{"compound": "orthorhombic Ba5 Bi3 F1", "space_group": "Pnma", "method": "HSE", "Raman scattering efficiency of the strongest peak above 50 cm⁻¹ (HSE06) [10⁻⁹ per cm and steradian]": 1297.1, "HSE06-calculated total Raman efficiency S_tot for shifts above 50 cm⁻¹ without LO lines [10⁻⁹ per cm and steradian]": 5565.1, "area of the most intense Raman band as a percentage of the total spectral area (HSE06) [%]": 23, "ω_max(Γ) in HSE06 without LO-TO splitting [cm⁻¹]": 266}